DFT (r2SCAN) gives Ta-doped Σ11 (113)[1-10] symmetric tilt grain boundary in fcc Cu (most stable site, one solute atom per 0.85 nm²) a shortest Ta-Cu distance from the solute of 2.59 Å, a Bader charge of the Ta solute of 1.20 e, a Hirshfeld magnetic moment of the Ta solute of 0.00 μB and a Voronoi volume of the Ta solute of 13.0 Å³.